Calculated properties

| Formula | System | Theory | Remark | Result |
|---|---|---|---|---|
| Si nitride Si-N scission by HF (Si(OH)3-NH2 cluster, aqueous phase) | 1 M etchant, 4 more waters treated explicitly, associative channel | DLPNO-CCSD(T)/CBS//B3LYP-D4 plus ωB97M-V/SMD solvation | this method missed its lab check | Gibbs energy of the reactant complex relative to the separated reactants (25 °C) 6.1 kJ/mol; Gibbs energy of the first transition state relative to the separated reactants (Si-F forms, 25 °C) 15.8 kJ/mol; Gibbs energy of the intermediate relative to the separated reactants (adduct, 25 °C) -43.3 kJ/mol; Gibbs energy of the second transition state relative to the separated reactants (Si-N breaks, 25 °C) -28.0 kJ/mol; Gibbs energy of the product complex relative to the separated reactants (25 °C) -43.2 kJ/mol |
| Si-H bond cleavage in Si(SiH3)3-H (Si cluster model) by aqueous F⁻ | 1 extra explicit H2O, etchant concentration 1 mol/L, stepwise via adduct | PBE0-D3(BJ)/SMD//B3LYP-D4 | this method missed its lab check; with so few waters the separated reactants lie too high, so the etchant seems too reactive | Gibbs energy of the reactant complex relative to the separated reactants (25 °C) 25.9 kJ/mol; Gibbs energy of the first transition state relative to the separated reactants (Si-F forms, 25 °C) 31.7 kJ/mol; Gibbs energy of the intermediate relative to the separated reactants (adduct, 25 °C) 18.9 kJ/mol; Gibbs energy of the second transition state relative to the separated reactants (Si-H breaks and H transfer, 25 °C) 80.1 kJ/mol; Gibbs energy of the product complex relative to the separated reactants (25 °C) -23.4 kJ/mol |
| Si-Ge bond breaking by F⁻(aq) in SiGe modeled as a Si(OH)F2-GeH3 cluster | 1 M etchant, 3 more waters treated explicitly, associative channel | r²SCAN-D4/SMD//B3LYP-D4 | this method missed its lab check | Gibbs energy of the reactant complex relative to the separated reactants (25 °C) 7.9 kJ/mol; Gibbs energy of the first intermediate relative to the separated reactants (adduct, 25 °C) -13.8 kJ/mol; Gibbs energy of the second transition state relative to the separated reactants (Si-Ge breaks, 25 °C) 33.3 kJ/mol; Gibbs energy of the second intermediate relative to the separated reactants (with the bond broken and a new group on the center, 25 °C) 11.3 kJ/mol; Gibbs energy of the third intermediate relative to the separated reactants (with the bond broken and a new group on the center, 25 °C) 18.4 kJ/mol; Gibbs energy of the product complex relative to the separated reactants (25 °C) -107.6 kJ/mol |
| Al–N bond cleavage in Al(OH)2(H2O)-NHAl(OH)2(H2O) (a cluster model of AlN) by HCl in aqueous solution | 1 M pre-complexed etchant, +3 explicit H2O, direct reaction, no adduct formed | LC-ωPBE-D3(BJ)/SMD//B3LYP-D4 | this method missed its lab check; includes the metal's uptake of water; the metal may hold too few waters; forms with a further bridge, which can be much lower, were left out | Gibbs energy of the reactant complex relative to the separated reactants (25 °C) -42.8 kJ/mol; Gibbs energy of the transition state relative to the separated reactants (Al-Cl forms and Al-N breaks, 25 °C) 18.9 kJ/mol; Gibbs energy of the product complex relative to the separated reactants (25 °C) -77.7 kJ/mol |
| cleavage of the Si–Ge bond by aqueous OH⁻ in the Si(GeH3)(OH)2-GeH3 cluster model of SiGe | 1 M etchant, 4 more waters treated explicitly, associative channel | r²SCAN-D4/SMD//B3LYP-D4 | this method missed its lab check | Gibbs energy of the reactant complex relative to the separated reactants (25 °C) -26.9 kJ/mol; Gibbs energy of the first transition state relative to the separated reactants (Si-O forms, 25 °C) 30.4 kJ/mol; Gibbs energy of the first intermediate relative to the separated reactants (adduct, 25 °C) 0.8 kJ/mol; Gibbs energy of the second intermediate relative to the separated reactants (with the bond broken and a new group on the center, 25 °C) -43.4 kJ/mol; Gibbs energy of the third transition state relative to the separated reactants (H transfer, 25 °C) -42.3 kJ/mol; Gibbs energy of the product complex relative to the separated reactants (25 °C) -111.6 kJ/mol |
| the aqueous cleavage of the Si-O bond of Si(OSiH3)(OH)2-OSiH3 (a cluster model of SiO2) by acid hydrolysis with H3O⁺ | no further explicit waters, etchant at 1 mol/L, associative path | r²SCAN-D4/SMD//B3LYP-D4 | this method missed its lab check; with so few waters the separated reactants lie too high, so the etchant seems too reactive | Gibbs energy of the reactant complex relative to the separated reactants (25 °C) -4.5 kJ/mol; Gibbs energy of the first transition state relative to the separated reactants (Si-O forms, 25 °C) 79.4 kJ/mol; Gibbs energy of the intermediate relative to the separated reactants (adduct, 25 °C) 55.9 kJ/mol; Gibbs energy of the second transition state relative to the separated reactants (Si-O breaks, 25 °C) 67.4 kJ/mol; Gibbs energy of the product complex relative to the separated reactants (25 °C) 34.8 kJ/mol |
| the aqueous cleavage of the Ge-Si bond of GeH2(SiH3)-SiH3 (a cluster model of SiGe) by water | 4 further explicit waters, in pure water, direct path with no adduct | ωB97M-V/SMD//B3LYP-D4 | this method missed its lab check | Gibbs energy of the reactant complex relative to the separated reactants (25 °C) 25.0 kJ/mol; Gibbs energy of the intermediate relative to the separated reactants (with the bond broken and a new group on the center, 25 °C) 184.0 kJ/mol; Gibbs energy of the product complex relative to the separated reactants (25 °C) 30.8 kJ/mol |
| peroxyacetic acid/HF oxidation of the Ge-Ge bond in GeH2(GeH3)-GeH3, a cluster model of germanium, in water | +3 explicit H2O, [preassociated etchant] = 1 M, one-step oxidation | ωB97M-V/SMD//B3LYP-D4 | this method missed its lab check | Gibbs energy of the reactant complex relative to the separated reactants (25 °C) 22.7 kJ/mol |
| Mo–N bond cleavage in MoO2(OH)-NHMoO2OH (a cluster model of an oxidized molybdenum nitride surface) by HCl in aqueous solution | 3 additional explicit water molecules, 1 M preassociated etchant, incoming ligand binds to the metal first | ωB97M-V/C-PCM//B3LYP-D4 | this method missed its lab check; includes the metal's uptake of water; the metal may hold too few waters; forms with a further bridge, which can be much lower, were left out | Gibbs energy of the reactant complex relative to the separated reactants (25 °C) -54.3 kJ/mol; Gibbs energy of the first transition state relative to the separated reactants (Mo-Cl forms, 25 °C) -25.4 kJ/mol; Gibbs energy of the intermediate relative to the separated reactants (with the bond whole and a new group other than water on the metal, 25 °C) -46.1 kJ/mol; Gibbs energy of the second transition state relative to the separated reactants (Mo-N breaks and H transfer, 25 °C) -19.6 kJ/mol; Gibbs energy of the product complex relative to the separated reactants (25 °C) -112.9 kJ/mol |
| Si–O bond cleavage in SiF3-OZr(OH)3 (zirconium silicate cluster model) by HF in aqueous solution | 1 M etchant, 3 more waters treated explicitly, associative channel | ωB97M-V/SMD//B3LYP-D4 | this method missed its lab check; includes the metal's uptake of water; the metal may hold too few waters; forms with a further bridge, which can be much lower, were left out | Gibbs energy of the reactant complex relative to the separated reactants (25 °C) -46.0 kJ/mol; Gibbs energy of the first transition state relative to the separated reactants (Si-F forms, 25 °C) -35.0 kJ/mol; Gibbs energy of the first intermediate relative to the separated reactants (adduct, 25 °C) -61.8 kJ/mol; Gibbs energy of the second transition state relative to the separated reactants (2 H transfers, 25 °C) -17.2 kJ/mol; Gibbs energy of the second intermediate relative to the separated reactants (adduct, 25 °C) -44.6 kJ/mol; Gibbs energy of the third transition state relative to the separated reactants (Si-O forms, 25 °C) -31.5 kJ/mol |
| Ge–Si bond cleavage in GeH2(SiH3)-SiH3 (a cluster model of SiGe) by HF in aqueous solution | 1 M etchant, no further explicit water, direct path not via an adduct | ωB97M-V/SMD//B3LYP-D4 | this method missed its lab check | Gibbs energy of the reactant complex relative to the separated reactants (25 °C) 22.3 kJ/mol; Gibbs energy of the transition state relative to the separated reactants (Ge-F forms, Ge-Si breaks and H transfer, 25 °C) 195.7 kJ/mol; Gibbs energy of the product complex relative to the separated reactants (25 °C) -10.7 kJ/mol |
| Si–Si bond cleavage by aqueous NH2O⁻ at the (100)-like Si(OH)F-Si edge site of the H-terminated Si10 cage cluster | 1 M etchant, 3 more waters treated explicitly, associative channel | ωB97M-V/SMD//B3LYP-D4 | this method missed its lab check | Gibbs energy of the reactant complex relative to the separated reactants (25 °C) -33.3 kJ/mol; Gibbs energy of the first transition state relative to the separated reactants (Si-O forms and H transfer, 25 °C) -10.3 kJ/mol; Gibbs energy of the first intermediate relative to the separated reactants (adduct, 25 °C) -46.1 kJ/mol; Gibbs energy of the second transition state relative to the separated reactants (Si-Si breaks, 25 °C) -28.8 kJ/mol; Gibbs energy of the second intermediate relative to the separated reactants (with the bond broken and a new group on the center, 25 °C) -39.5 kJ/mol; Gibbs energy of the third transition state relative to the separated reactants (H transfer, 25 °C) -31.7 kJ/mol |
| aqueous cleavage of the Si-O bond of SiF-O at a bridgehead of the cage Si(OSiH2O)3SiH (a cluster model of SiO2) by F⁻ | 1 M etchant, 3 more waters treated explicitly, associative channel | ωB97M-V/SMD//B3LYP-D4 | this method missed its lab check | Gibbs energy of the reactant complex relative to the separated reactants (25 °C) 39.9 kJ/mol; Gibbs energy of the first transition state relative to the separated reactants (Si-F forms, 25 °C) 40.4 kJ/mol; Gibbs energy of the intermediate relative to the separated reactants (adduct, 25 °C) 7.4 kJ/mol; Gibbs energy of the second transition state relative to the separated reactants (Si-O breaks, 25 °C) 49.0 kJ/mol; Gibbs energy of the product complex relative to the separated reactants (25 °C) -7.0 kJ/mol |
| H3PO4-induced splitting of Si(OSiH3)(OH)2-OH (SiO2 model cluster) at its Si–O bond with H3O⁺ as co-reactant under aqueous conditions | 1 M pre-complexed etchant, +3 explicit H2O, associative route | PBE0-D3(BJ)/SMD//B3LYP-D4 | this method missed its lab check | Gibbs energy of the reactant complex relative to the separated reactants (25 °C) 18.1 kJ/mol; Gibbs energy of the first transition state relative to the separated reactants (Si-O forms and 2 H transfers, 25 °C) 68.3 kJ/mol; Gibbs energy of the first intermediate relative to the separated reactants (adduct, 25 °C) 46.1 kJ/mol; Gibbs energy of the second intermediate relative to the separated reactants (adduct, 25 °C) 47.7 kJ/mol; Gibbs energy of the second transition state relative to the separated reactants (Si-O breaks, 25 °C) 55.7 kJ/mol; Gibbs energy of the product complex relative to the separated reactants (25 °C) 18.7 kJ/mol |
| the aqueous cleavage of the Si-Si bond of SiH(SiH3)2-SiH3 (a cluster model of silicon) by F⁻ | 3 further explicit waters, etchant at 1 mol/L, associative path | ωB97M-V/C-PCM//B3LYP-D4 | this method missed its lab check | Gibbs energy of the reactant complex relative to the separated reactants (25 °C) 36.9 kJ/mol; Gibbs energy of the first intermediate relative to the separated reactants (adduct, 25 °C) 52.9 kJ/mol; Gibbs energy of the second intermediate relative to the separated reactants (with the bond broken and a new group on the center, 25 °C) 102.7 kJ/mol; Gibbs energy of the third transition state relative to the separated reactants (Si-O forms and H transfer, 25 °C) 103.0 kJ/mol; Gibbs energy of the product complex relative to the separated reactants (25 °C) -19.5 kJ/mol |
| SiF3-Si(SiH3)(GeH3)2 as a SiGe cluster model, Si-Si bond oxidized by CH3CO3H(aq) | stepwise oxidation mechanism, 3 additional explicit waters, etchant concentration 1 mol/L | LC-ωPBE-D3(BJ)/SMD//B3LYP-D4 | this method missed its lab check | Gibbs energy of the reactant complex relative to the separated reactants (25 °C) 25.8 kJ/mol; Gibbs energy of the first transition state relative to the separated reactants (Si-O forms and H transfer, 25 °C) 35.1 kJ/mol; Gibbs energy of the intermediate relative to the separated reactants (adduct, 25 °C) 27.9 kJ/mol; Gibbs energy of the second transition state relative to the separated reactants (Si-O forms, Si-Si breaks, O-O breaks and H transfer, 25 °C) 57.4 kJ/mol; Gibbs energy of the product complex relative to the separated reactants (25 °C) -490.6 kJ/mol |
| aqueous cleavage of the Si-N bond of Si(OPO(OH)2)(OH)2-NHSiH3 (a cluster model of nitride in phosphoric acid) by HF with H3PO4 | 1 M pre-complexed etchant, +3 explicit H2O, associative route | ωB97M-V/SMD//B3LYP-D4 | this method missed its lab check | Gibbs energy of the reactant complex relative to the separated reactants (25 °C) 3.8 kJ/mol; Gibbs energy of the first transition state relative to the separated reactants (Si-O forms, 25 °C) 19.3 kJ/mol; Gibbs energy of the first intermediate relative to the separated reactants (adduct, 25 °C) -12.6 kJ/mol; Gibbs energy of the second transition state relative to the separated reactants (Si-F forms and H transfer, 25 °C) 17.3 kJ/mol; Gibbs energy of the second intermediate relative to the separated reactants (adduct, 25 °C) -44.1 kJ/mol; Gibbs energy of the third transition state relative to the separated reactants (Si-O breaks, 25 °C) 8.4 kJ/mol |
| aqueous cleavage of the Zn-O bond of Zn(OH)(H2O)2-OSn(OH)3 (a cluster model of an oxide of In, Ga, Zn or Sn, such as IGZO or ITO) by F⁻ | explicit solvation by 3 further H2O, 1 mol dm⁻³ etchant, mechanism in which the metal first coordinates the new ligand | r²SCAN-D4/SMD//B3LYP-D4 | this method missed its lab check; includes the metal's uptake of water; the metal may hold too few waters; forms with a further bridge, which can be much lower, were left out | Gibbs energy of the reactant complex relative to the separated reactants (25 °C) -95.8 kJ/mol; Gibbs energy of the first transition state relative to the separated reactants (Zn-F forms, 25 °C) -81.3 kJ/mol |
| aqueous cleavage of the Si-O bond of Si(C(CH3)3)(CH3)2-OSiH3 (a cluster model of a silylated oxide or low-k film) by acid hydrolysis with H3O⁺ | with 3 extra water molecules treated explicitly, 1 mol L⁻¹ etchant, direct pathway involving no adduct | PBE0-D3(BJ)/SMD//B3LYP-D4 | this method missed its lab check; probably too high, as the hydronium must stay beside the bond | Gibbs energy of the reactant complex relative to the separated reactants (25 °C) 30.5 kJ/mol; Gibbs energy of the transition state relative to the separated reactants (Si-O forms, Si-O breaks and H transfer, 25 °C) 116.7 kJ/mol; Gibbs energy of the product complex relative to the separated reactants (25 °C) 43.8 kJ/mol |
| Sc-O bond breaking by F⁻(aq) in Sc2O3 modeled as a ScF2(H2O)-OSc(OH)2(H2O) cluster | explicit solvation by 3 further H2O, 1 mol dm⁻³ etchant, mechanism in which the metal first coordinates the new ligand | r²SCAN-D4/SMD//B3LYP-D4 | this method missed its lab check; includes the metal's uptake of water; the metal may hold too few waters; forms with a further bridge, which can be much lower, were left out | Gibbs energy of the reactant complex relative to the separated reactants (25 °C) -74.1 kJ/mol; Gibbs energy of the first intermediate relative to the separated reactants (with the bond whole and a new group other than water on the metal, 25 °C) -99.1 kJ/mol; Gibbs energy of the second transition state relative to the separated reactants (2 H transfers, 25 °C) -67.5 kJ/mol; Gibbs energy of the second intermediate relative to the separated reactants (with the bond whole and a new group other than water on the metal, 25 °C) -68.3 kJ/mol; Gibbs energy of the third transition state relative to the separated reactants (Sc-O breaks, 25 °C) -54.9 kJ/mol |
| aqueous cleavage of the Si-O bond of Si(CH2CH2CF3)(OH)2-OSiH3 (a cluster model of a low-k film or a silane's monolayer) by HF | 1 M etchant, 3 more waters treated explicitly, associative channel | PBE0-D3(BJ)/SMD//B3LYP-D4 | this method missed its lab check | Gibbs energy of the reactant complex relative to the separated reactants (25 °C) 17.8 kJ/mol; Gibbs energy of the first transition state relative to the separated reactants (Si-F forms and H transfer, 25 °C) 65.7 kJ/mol; Gibbs energy of the first intermediate relative to the separated reactants (adduct, 25 °C) 59.0 kJ/mol; Gibbs energy of the second intermediate relative to the separated reactants (adduct, 25 °C) 54.7 kJ/mol; Gibbs energy of the product complex relative to the separated reactants (25 °C) 12.1 kJ/mol |
| the aqueous cleavage of the Si-O bond of Si(CH2CH2CF3)(CH3)2-OSiH3 (a cluster model of a silylated oxide or low-k film) by HF2⁻ | 3 further explicit waters, etchant at 1 mol/L, associative path | ωB97M-V/C-PCM//B3LYP-D4 | this method missed its lab check | Gibbs energy of the reactant complex relative to the separated reactants (25 °C) 41.9 kJ/mol; Gibbs energy of the first transition state relative to the separated reactants (Si-F forms and 2 H transfers, 25 °C) 90.1 kJ/mol; Gibbs energy of the intermediate relative to the separated reactants (adduct, 25 °C) 83.3 kJ/mol; Gibbs energy of the second transition state relative to the separated reactants (Si-O breaks and H transfer, 25 °C) 89.4 kJ/mol; Gibbs energy of the product complex relative to the separated reactants (25 °C) 41.1 kJ/mol |
| aqueous oxidation of the Si-Si bond of SiH-Si at a corner of a ten-atom cage cut from silicon and capped with H, as on a (111) face (a cluster model of silicon) by H2O2 with F⁻ | extra explicit H2O: 3, etchant: 1 M and preassociated, oxidation: multistep | ωB97M-V/C-PCM//B3LYP-D4 | this method missed its lab check | Gibbs energy of the reactant complex relative to the separated reactants (25 °C) 35.6 kJ/mol; Gibbs energy of the first transition state relative to the separated reactants (Si-O forms and 2 H transfers, 25 °C) 76.9 kJ/mol; Gibbs energy of the intermediate relative to the separated reactants (with the bond whole, 25 °C) 65.9 kJ/mol; Gibbs energy of the second transition state relative to the separated reactants (Si-O forms, Si-Si breaks, O-O breaks and 4 H transfers, 25 °C) 100.2 kJ/mol; Gibbs energy of the product complex relative to the separated reactants (25 °C) -426.4 kJ/mol |
| the aqueous cleavage of the Si-N bond of SiF3-NHBH2 (a cluster model of SiBN) by HF with H3O⁺ | 3 further explicit waters, etchant at 1 mol/L, its parts already together, associative path | r²SCAN-D4/SMD//B3LYP-D4 | this method missed its lab check | Gibbs energy of the reactant complex relative to the separated reactants (25 °C) 27.0 kJ/mol; Gibbs energy of the first transition state relative to the separated reactants (Si-F forms and H transfer, 25 °C) 37.4 kJ/mol; Gibbs energy of the first intermediate relative to the separated reactants (adduct, 25 °C) 33.5 kJ/mol; Gibbs energy of the second transition state relative to the separated reactants (H transfer, 25 °C) 53.4 kJ/mol; Gibbs energy of the second intermediate relative to the separated reactants (adduct, 25 °C) 15.4 kJ/mol; Gibbs energy of the product complex relative to the separated reactants (25 °C) -24.1 kJ/mol |
| attack of aqueous OH⁻ on the SiGe cluster model Si(OH)3-Si(SiH3)(GeH3)2 with cleavage of the Si–Si bond | 1 M etchant, 3 more waters treated explicitly, associative channel | ωB97M-V/SMD//B3LYP-D4 | this method missed its lab check | Gibbs energy of the reactant complex relative to the separated reactants (25 °C) -19.0 kJ/mol; Gibbs energy of the first transition state relative to the separated reactants (Si-O forms and H transfer, 25 °C) 33.9 kJ/mol; Gibbs energy of the first intermediate relative to the separated reactants (adduct, 25 °C) 6.0 kJ/mol; Gibbs energy of the second intermediate relative to the separated reactants (with the bond broken and a new group on the center, 25 °C) -56.1 kJ/mol; Gibbs energy of the third transition state relative to the separated reactants (H transfer, 25 °C) -28.9 kJ/mol; Gibbs energy of the product complex relative to the separated reactants (25 °C) -108.2 kJ/mol |
| aqueous cleavage of the Si-Sb bond of SiH2(OH)-SbH2 (a cluster model of antimony-doped silicon) by OH⁻ with N(CH3)4⁺ | 1 M pre-complexed etchant, +3 explicit H2O, direct reaction, no adduct formed | r²SCAN-D4/SMD//B3LYP-D4 | this method missed its lab check | Gibbs energy of the reactant complex relative to the separated reactants (25 °C) -20.1 kJ/mol; Gibbs energy of the first transition state relative to the separated reactants (Si-O forms, Si-Sb breaks and 2 H transfers, 25 °C) 33.1 kJ/mol; Gibbs energy of the intermediate relative to the separated reactants (with the bond broken and a new group on the center, 25 °C) -48.2 kJ/mol; Gibbs energy of the second transition state relative to the separated reactants (H transfer, 25 °C) -37.5 kJ/mol; Gibbs energy of the product complex relative to the separated reactants (25 °C) -78.0 kJ/mol |
| aqueous-phase Si-Si bond-breaking reaction of HF with Si(OH)3-Si(SiH3)2GeH3 (a model compound for SiGe) | 1 M etchant, 3 more waters treated explicitly, associative channel | LC-ωPBE-D3(BJ)/SMD//B3LYP-D4 | this method missed its lab check | Gibbs energy of the reactant complex relative to the separated reactants (25 °C) 18.2 kJ/mol; Gibbs energy of the first transition state relative to the separated reactants (Si-F forms, 25 °C) 51.0 kJ/mol; Gibbs energy of the first intermediate relative to the separated reactants (adduct, 25 °C) 40.7 kJ/mol; Gibbs energy of the second transition state relative to the separated reactants (Si-Si breaks, 25 °C) 69.6 kJ/mol; Gibbs energy of the second intermediate relative to the separated reactants (with the bond broken and a new group on the center, 25 °C) 52.0 kJ/mol; Gibbs energy of the product complex relative to the separated reactants (25 °C) -87.6 kJ/mol |
| acidic Si-O hydrolysis of SiF3-OSn(OH)3 (Sn silicate cluster) with H3O⁺(aq) | 1 M etchant, 3 more waters treated explicitly, associative channel | PBE0-D3(BJ)/SMD//B3LYP-D4 | this method missed its lab check; includes the metal's uptake of water; the metal may hold too few waters; forms with a further bridge, which can be much lower, were left out | Gibbs energy of the reactant complex relative to the separated reactants (25 °C) -22.6 kJ/mol; Gibbs energy of the first transition state relative to the separated reactants (Si-O forms and H transfer, 25 °C) 3.0 kJ/mol; Gibbs energy of the first intermediate relative to the separated reactants (adduct, 25 °C) -7.3 kJ/mol; Gibbs energy of the second intermediate relative to the separated reactants (adduct, 25 °C) -5.7 kJ/mol; Gibbs energy of the third transition state relative to the separated reactants (Si-O breaks, 25 °C) 9.3 kJ/mol; Gibbs energy of the product complex relative to the separated reactants (25 °C) -4.3 kJ/mol |
| aqueous Ge–Si hydrolysis (cluster: GeH2(OH)-SiH3, model for: SiGe, reagent: H2O, assisting species: H3PO4) | with 3 extra water molecules treated explicitly, 1 mol L⁻¹ etchant, direct pathway involving no adduct | LC-ωPBE-D3(BJ)/SMD//B3LYP-D4 | this method missed its lab check | Gibbs energy of the reactant complex relative to the separated reactants (25 °C) 20.7 kJ/mol; Gibbs energy of the first transition state relative to the separated reactants (Ge-O forms, Ge-Si breaks and H transfer, 25 °C) 178.6 kJ/mol; Gibbs energy of the intermediate relative to the separated reactants (with the bond broken and a new group on the center, 25 °C) 171.3 kJ/mol; Gibbs energy of the second transition state relative to the separated reactants (3 H transfers, 25 °C) 171.6 kJ/mol; Gibbs energy of the product complex relative to the separated reactants (25 °C) 3.8 kJ/mol |
| Si–Ge oxidation by HO2⁻(aq) in SiGe modeled as the Si(GeH3)(OH)F-GeH3 cluster | stepwise oxidation mechanism, 3 additional explicit waters, etchant concentration 1 mol/L | PBE0-D3(BJ)/SMD//B3LYP-D4 | this method missed its lab check | Gibbs energy of the reactant complex relative to the separated reactants (25 °C) -26.8 kJ/mol; Gibbs energy of the first transition state relative to the separated reactants (Si-O forms and 2 H transfers, 25 °C) 17.9 kJ/mol; Gibbs energy of the first intermediate relative to the separated reactants (adduct, 25 °C) -20.8 kJ/mol; Gibbs energy of the second transition state relative to the separated reactants (Si-Ge breaks, 25 °C) -10.0 kJ/mol; Gibbs energy of the second intermediate relative to the separated reactants (with the bond broken and a new group on the center, 25 °C) -31.1 kJ/mol; Gibbs energy of the third transition state relative to the separated reactants (Ge-O forms, O-O breaks and H transfer, 25 °C) 9.3 kJ/mol |
| GaCl2(H2O)–NHGa(OH)2(H2O) + H2O (aqueous Ga–N cleavage, GaN cluster model) | hydrolysis in pure water, 3 additional explicit water molecules | r²SCAN-D4/SMD//B3LYP-D4 | this method missed its lab check; includes the metal's uptake of water; the metal may hold too few waters; forms with a further bridge, which can be much lower, were left out | Gibbs energy of the reactant complex relative to the separated reactants (25 °C) -6.8 kJ/mol; Gibbs energy of the transition state relative to the separated reactants (Ga-N breaks, 25 °C) 42.1 kJ/mol; Gibbs energy of the product complex relative to the separated reactants (25 °C) -33.0 kJ/mol |
| SiH3-H Si-H oxidation by H2O2 with HF, aqueous | +3 explicit H2O, [preassociated etchant] = 1 M, one-step oxidation | ωB97M-V/C-PCM//B3LYP-D4 | this method missed its lab check | Gibbs energy of the reactant complex relative to the separated reactants (25 °C) 30.4 kJ/mol; Gibbs energy of the transition state relative to the separated reactants (Si-O forms, H-O forms, Si-H breaks, O-O breaks and 4 H transfers, 25 °C) 143.6 kJ/mol; Gibbs energy of the product complex relative to the separated reactants (25 °C) -402.9 kJ/mol |